HSE06 hybrid DFT run on SrZr4(PO4)6(10-14) surface [R-3], top layer O, then ZrO, from the bulk band edges finished: ionisation energy = 8.4 eV